Simulation summary

Formula; Space group; Functional; ħω_p [eV]; r.m.s. Fermi speed [×10⁵ m/s]; Electrical resistivity times electron MFP [×10⁻¹⁶ Ω m²]; Lowest plasma frequency ω_p [eV]; Maximum plasma frequency [eV]; ρλ along the most favorable axis [×10⁻¹⁶ Ω m²]
Rh2Zn3Ga2; C2/m; DFT (r2SCAN); 4.36; 6.28; 16.8; 3.28; 5.15; 12.2